r2SCAN gives Ru incorporated on the Zr sublattice in Pb$_2$ZrTiO$_6$ [R3m] (remark: the spin is unsure) an on-site magnetic moment of Ru in the -1 charge state, integrated over the PAW sphere of 0.81 Bohr magnetons.